DFT results

According to HISS + one-dimensional multiphonon theory with HSE06 coupling, Tc on Hf's site in monoclinic HfO2 (P21/c) (net spin 2 μB at charge -1 and 1 μB at charge -2) (remark: such values missed their lab check badly, and real capture can be far faster) has a direct nonradiative multiphonon electron capture cross section at T = 300 K, initial charge state -1 of 1.8e-17 cm².